Simulation summary

| formula | space group | system | functional | remark | result |
|---|---|---|---|---|---|
| Mg5Y | R32 | neutral Mg-on-Y antisite, 24-atom cell | DFT-LDA | - | density of states within about 0.4 eV of the Fermi level 0.546 states/eV per atom |
| W2Mo7Pt3 | Pm | Hf substituting for W (site 2 of 2), 1 in 4 | GGA-PBEsol | - | density of states within about 0.4 eV of the Fermi level 0.862 states/eV per atom |
| VFe$_5$C$_2$ | P2$_1$ | - | r²SCAN | doubtful | density of states within about 0.4 eV of the Fermi level 0.601 states/eV per atom; spin polarisation near the Fermi level -30.33 %; largest spin moment on one atom 2.560 μB; energy of mixing from V3C and Fe3C in the Pnma structure -7.955 meV/atom |
| Sc6MgZnO2 | Fm-3m | - | MS0 | - | density of states within about 0.4 eV of the Fermi level 0.516 states/eV per atom; energy of mixing from Sc3ZnO and Sc3MgO in the Pm-3m structure 12.03 meV/atom |
| ZrFeRhGa | F-43m | - | r²SCAN | - | density of states within about 0.4 eV of the Fermi level 0.247 states/eV per atom |
| Ta6TiC7 | R-3m | - | LAK | - | density of states within about 0.4 eV of the Fermi level 0.286 states/eV per atom |
| Pt2B | P63/mmc | Li substituting for Pt, 1 in 16 | HSE | - | density of states within about 0.4 eV of the Fermi level 0.344 states/eV per atom |
| MgYIn | P31m | Mn-on-Mg substitution (Mn$_{\mathrm{Mg}}$), 1 in every 9 substituted | GGA-PBEsol | - | density of states within about 0.4 eV of the Fermi level 0.433 states/eV per atom; spin polarisation near the Fermi level -22.22 %; net spin moment of the cell 4.567 μB; largest spin moment on one atom 3.893 μB |